Computed values

| formula | symmetry | theory | result | measured |
|---|---|---|---|---|
| Sc2SiSe | #63 | r2SCAN+rVV10 | density ρ 4.30 g/cc; energy relative to the most stable decomposition products 0 meV per atom; cohesive energy Ec 5.39 eV/atom; total density of states (TDOS) at EF 0.44 per eV per atom | - |
| SrFeP2O7 | #14 | r2SCAN+U | density ρ 3.73 g/cc; energy relative to the most stable decomposition products -6 meV per atom | - |
| Ca5Al2Bi6 | Pbam | r2SCAN | density ρ 6.20 g/cc; energy relative to the most stable decomposition products -4 meV per atom; cohesive energy Ec 3.16 eV/atom; total density of states (TDOS) at EF 0.18 per eV per atom | - |
| CsAgCl4 | #15 | rev-vdW-DF2 | density ρ 3.54 g/cc; energy relative to the most stable decomposition products 44 meV per atom | - |
| Zr4CuO2 | #63 | PBEsol | density ρ 7.39 g/cc; energy relative to the most stable decomposition products 27 meV per atom; total density of states (TDOS) at EF 0.48 per eV per atom | - |
| Ca2Fe7O11 | #12 | r2SCAN+U | density ρ 5.03 g/cc; energy relative to the most stable decomposition products 13 meV per atom | - |
| Zr2Tc | Cmcm | r2SCAN | density ρ 7.91 g/cc; energy relative to the most stable decomposition products -6 meV per atom; cohesive energy Ec 6.18 eV/atom; total density of states (TDOS) at EF 0.67 per eV per atom | - |
| Ho5CuS4 | C2/m | r2SCAN | density ρ 8.02 g/cc; energy relative to the most stable decomposition products 18 meV per atom; total density of states (TDOS) at EF 0.40 per eV per atom | - |
| 2H β-gallium selenide | - | r2SCAN+rVV10 | density ρ 5.01 g/cc; energy relative to the most stable decomposition products -91 meV per atom; cohesive energy Ec 3.53 eV/atom | density = 5.03 g/cm³ (hexagonal) |
| antiperovskite La3SnN | - | r2SCAN+rVV10 | density ρ 6.92 g/cc; energy relative to the most stable decomposition products -45 meV per atom; cohesive energy Ec 5.38 eV/atom; total density of states (TDOS) at EF 0.62 per eV per atom | - |
| Ca3AuGe3 | #59 | r2SCAN | density ρ 5.23 g/cc; energy relative to the most stable decomposition products 60 meV per atom; cohesive energy Ec 3.76 eV/atom; total density of states (TDOS) at EF 0.25 per eV per atom | - |
| SrPtGe2 | #63 | r2SCAN | density ρ 8.23 g/cc; energy relative to the most stable decomposition products 66 meV per atom; cohesive energy Ec 4.53 eV/atom; total density of states (TDOS) at EF 0.33 per eV per atom | - |
| Lu3ZrO | #221 | r2SCAN+rVV10 | density ρ 9.98 g/cc; energy relative to the most stable decomposition products 126 meV per atom; cohesive energy Ec 5.70 eV/atom; total density of states (TDOS) at EF 0.86 per eV per atom | - |
| La2Pd2Al | #15 | r2SCAN | density ρ 7.40 g/cc; energy relative to the most stable decomposition products 16 meV per atom; cohesive energy Ec 4.76 eV/atom; total density of states (TDOS) at EF 0.64 per eV per atom | - |
| geikielite (MgTiO3) | R-3 | optB86b-vdW | density ρ 3.87 g/cc; energy relative to the most stable decomposition products -27 meV per atom | density = 3.85 g/cm³ |
| MgCd2S3 | #36 | r2SCAN+rVV10 | density ρ 3.96 g/cc; energy relative to the most stable decomposition products 17 meV per atom; cohesive energy Ec 3.36 eV/atom | - |
| SrNiAs2 | Cmcm | r2SCAN+rVV10 | density ρ 6.24 g/cc; energy relative to the most stable decomposition products -9 meV per atom; cohesive energy Ec 4.07 eV/atom; total density of states (TDOS) at EF 0.32 per eV per atom | - |
| AgGaTe2 | I-42d | r2SCAN | density ρ 5.85 g/cc; energy relative to the most stable decomposition products -40 meV per atom; cohesive energy Ec 2.90 eV/atom | density = 6.05 g/cm³ (chalcopyrite, X-ray), cohesive energy = 2.81 eV per atom (mass spectrometry) |
| Sc4AgZn3 | #166 | r2SCAN | density ρ 5.33 g/cc; energy relative to the most stable decomposition products 5 meV per atom; cohesive energy Ec 3.29 eV/atom; total density of states (TDOS) at EF 0.71 per eV per atom | - |
| HfCu4Cd | #216 | r2SCAN | density ρ 10.74 g/cc; energy relative to the most stable decomposition products -24 meV per atom; cohesive energy Ec 4.00 eV/atom; total density of states (TDOS) at EF 0.12 per eV per atom | - |
| LiSbTeO6 | #146 | r2SCAN | density ρ 5.92 g/cc; energy relative to the most stable decomposition products 20 meV per atom; cohesive energy Ec 4.02 eV/atom | - |
| Bi3InTe4 | #6 | r2SCAN+rVV10 | density ρ 7.67 g/cc; energy relative to the most stable decomposition products 29 meV per atom; cohesive energy Ec 2.79 eV/atom; total density of states (TDOS) at EF 0.15 per eV per atom | - |
| Ba3Ag2 | I4/mmm | r2SCAN+rVV10 | density ρ 5.40 g/cc; energy relative to the most stable decomposition products 16 meV per atom; cohesive energy Ec 2.78 eV/atom; total density of states (TDOS) at EF 0.96 per eV per atom | - |
| Sc2RhGa | #123 | r2SCAN | density ρ 6.17 g/cc; energy relative to the most stable decomposition products 24 meV per atom; cohesive energy Ec 4.94 eV/atom; total density of states (TDOS) at EF 0.53 per eV per atom | - |
| LiMg6Rh | #139 | r2SCAN | density ρ 2.79 g/cc; energy relative to the most stable decomposition products 13 meV per atom; cohesive energy Ec 2.36 eV/atom; total density of states (TDOS) at EF 0.33 per eV per atom | - |
| Y3U2O10 | #12 | r2SCAN | density ρ 7.95 g/cc; energy relative to the most stable decomposition products 2 meV per atom; cohesive energy Ec 7.20 eV/atom | - |
| LaGdO2 | #166 | r2SCAN | density ρ 8.56 g/cc; energy relative to the most stable decomposition products 32 meV per atom; cohesive energy Ec 6.46 eV/atom; total density of states (TDOS) at EF 0.30 per eV per atom | - |
| CaPtZn2 | #63 | r2SCAN | density ρ 8.05 g/cc; energy relative to the most stable decomposition products 26 meV per atom; cohesive energy Ec 3.33 eV/atom; total density of states (TDOS) at EF 0.496 per eV per atom | - |
| SrAuO2 | #12 | r2SCAN | density ρ 8.31 g/cc; energy relative to the most stable decomposition products 47 meV per atom; cohesive energy Ec 4.39 eV/atom | - |
| A15 Mo3Al | #223 | r2SCAN | density ρ 8.64 g/cc; energy relative to the most stable decomposition products -131 meV per atom; cohesive energy Ec 5.37 eV/atom; total density of states (TDOS) at EF 0.43 per eV per atom | density = 8.619 g/cm³ (X-ray) |
| RbAgSn | #139 | r2SCAN | density ρ 5.18 g/cc; energy relative to the most stable decomposition products 62 meV per atom; cohesive energy Ec 2.48 eV/atom; total density of states (TDOS) at EF 0.18 per eV per atom | - |
| LiBa2AlGe2 | Ibam | r2SCAN+rVV10 | density ρ 4.72 g/cc; energy relative to the most stable decomposition products -59 meV per atom; cohesive energy Ec 3.63 eV/atom; total density of states (TDOS) at EF 0.08 per eV per atom | - |